DFT results

* ordered ZnS$_{0.25}$Se$_{0.75}$ (Cm): HSE06@PBE calculated band gap E$_g$ 2.55 eV
* Pb2HfTiO6 (I4/m): MACE-MPA-0 (machine-learned potential) V/N 13.4 Å3/atom
* IrCu (Cmmm): DFT-PBE mean density of states in a window of roughly ±0.2 eV centred on E$_F$ 1.005 states/eV per atom, ⟨v$_F$⟩ 4.141 10⁵ m/s
* ZnGe$_2$O$_5$ (P$\bar{1}$): DFT (LDA) directional harmonic mean hole mass ⟨1/m$_h$*⟩⁻¹ 2.701 m₀
* ordered Ta$_{0.5}$Nb$_{0.5}$P$_2$ (Cm): DFT-PBE V/N 16.1 Å3/atom
* SnGe3Si2N8 (Pm), +1.5% biaxial strain in the (001) plane, other dimensions held: DFT (LDA) calculated band gap E$_g$ 2.27 eV
* CaLaTi$_2$O$_6$ (Fm$\bar{3}$m), pressure: 3 GPa: DFT-PBE a-axis length 7.808 Å, density 5.172 g/cm3, average nearest-neighbor distance ⟨d$_{NN}$⟩ 2.114 Å, d$_{min}$(O–first shell) 1.952 Å, longest O–X distance (X = first-shell neighbor) 1.952 Å, ΔV/V -1.593 %
* NiHI (P6$_3$/mmc), lattice fixed to that of VHI: DFT-r2SCAN magnetic moment per atom 0.33 Bohr magnetons per atom
* BaCuGaH$_6$ (F$\bar{4}$3m): DFT-PBE V/N 12.0 Å3/atom
* HfZrGe2O8 (Pmm2): DFT-PBEsol V/N 10.4 Å3/atom
* ordered SnS$_{0.5}$Se$_{1.5}$ (P$\bar{3}$m1), uniaxial strain ∥ [1$\bar{1}$00]: +2%: MACE-MPA-0+D3(BJ) (machine-learned potential) strain energy E$_s$ 2.543 meV per atom, uniaxial stress σ (positive in tension) 1.629 GPa
* LiFeAsO$_4$ (Pnma), lattice fixed to that of LiFePO$_4$: DFT (LDA) magnetic moment per atom 0.57 Bohr magnetons per atom
* AuAgGa$_2$ (Fm$\bar{3}$m), pressure: 12 GPa: DFT-PBE mean density of states in a window of roughly ±0.2 eV centred on E$_F$ 0.379 states/eV per atom, ⟨v$_F$⟩ 10.66 10⁵ m/s
* Ni$_{11}$Ge$_2$Se$_4$ (P4mm), under biaxial strain of +2.4% in the (001) plane: rev-vdW-DF2 mean density of states in a window of roughly ±0.4 eV centred on E$_F$ 0.728 states/eV per atom, strain energy E$_s$ 7.836 meV per atom, mean in-plane stress (negative in compression) 3.298 GPa
* BiNbSe4 (P2/m): PBE+D3(BJ) calculated band gap E$_g$ 0.00 eV
* ThDy (Pm$\bar{3}$m): DFT-r2SCAN (remark: not the ground state; without LO-TO splitting) ω$_{max}$(Γ) 105 cm⁻¹
* Bi2FeAlO6 (R3), +3.38% shear strain between [0001] and [11-20]: DFT-PBEsol largest single-site spin moment (m$_{max}$) 3.948 μ_B, strain energy E$_s$ 2.058 meV per atom, tangential stress 1.689 GPa
* ordered HfS$_{0.5}$Se$_{0.5}$Te (P3m1), P3m1 ordering, 10% unlike pairs: PBE+D3(BJ) mean density of states in a window of roughly ±0.4 eV centred on E$_F$ 0.227 states/eV per atom, relative energy vs. the P3m1 ordering with 20% heteroatomic pairs -0.206 meV per atom
* CsLaHf2O6 (P4/mmm): DFT-PBE density 8.315 g/cm3, average nearest-neighbor distance ⟨d$_{NN}$⟩ 2.241 Å, a-axis length 4.168 Å, c lattice constant 8.334 Å, average distance from the La site to its 12 nearest neighbors 2.807 Å
* CuSn5O6 (Cm): DFT-PBE mean density of states in a window of roughly ±0.4 eV centred on E$_F$ 0.247 states/eV per atom
* Fe$_3$Co$_2$Ni$_7$ (Pmmm), under biaxial strain of -2% in the (001) plane: DFT-PBE longest Fe–X distance (X = first-shell neighbor) 2.529 Å, perpendicular strain ε$_⊥$ along the (001) normal 2.330 %
* TiSnS$_2$Se$_2$ (P3m1): PBE+D3(BJ) V/N 22.0 Å3/atom
* AuMnC$_2$O$_6$ (R$\bar{3}$), pressure: 20 GPa: DFT (LDA) V/N 8.5 Å3/atom
* SnSSe (P6$_3$mc), under biaxial strain of -1.5% in the (0001) plane: PBE+D3(BJ) perpendicular strain ε$_⊥$ along the (0001) normal 1.129 %
* ordered CdS$_{0.5}$Se$_{0.5}$ (P3m1), uniaxial strain ∥ [0001]: +0.75%: Stillinger-Weber (force field) (remark: without LO-TO splitting) ω$_{max}$(Γ) 362 cm⁻¹
* KNaH2S2 (Pm), -1.5% biaxial strain in the (001) plane, other dimensions held: DFT-PBE average nearest-neighbor distance ⟨d$_{NN}$⟩ 1.859 Å, d$_{min}$(H–first shell) 1.355 Å, longest H–X distance (X = first-shell neighbor) 1.356 Å
* Sr$_3$SiS (P3m1), pressure: 4 GPa: PET-OMAD-S (machine-learned potential) V/N 28.4 Å3/atom
* Ni3Fe (Fm-3m): DFT-PBE E$_f$ 0.02 eV/atom
* Pb$_2$TiSnO$_6$ (P4/mmm), pressure: 6 GPa: DFT-PBE calculated min. direct gap 1.849 eV
* CoPt2Ni2Si4 (P3m1): SevenNet-0 (machine-learned potential) minimum optical phonon frequency ω$_{min}$ at the Γ point (imaginary modes negative) 45.82 cm⁻¹
* HfTi$_2$VO$_8$ (Pm): DFT-r2SCAN V/N 10.8 Å3/atom
* Mo3ReS8 (P-6m2, No. 187): DFT-PBE (remark: doubtful: it includes the strain energy of another functional's geometry) E$_f$ -0.77 eV/atom